With hybrid DFT (HSE06), we obtain for a (1 0 0) slab of CaLa4Te5 in I4/mmm, tetragonal (9.0 Å thick film) (remark: doubtful: it includes the strain energy of another functional's geometry) a surface formation energy of 0.71 J/m^2.
With DFT (PBEsol), we obtain for the (001) surface of CsBeF3 in P212121 (12.9 Å film) a surface formation energy of 0.12 J/m^2.
Calculations on a (1 0 0) slab of Fe8Zn in I4/mmm, tetragonal (8.4 Å thick film) with PET-OMat-S (machine-learned potential) yield a surface formation energy of 2.57 J/m^2.
Calculations on the (10-10) surface of PdAg3 in P63/mmc (9.8 Å film) with PET-MAD-S 1.6 (machine-learned potential) yield a surface formation energy of 1.05 J/m^2.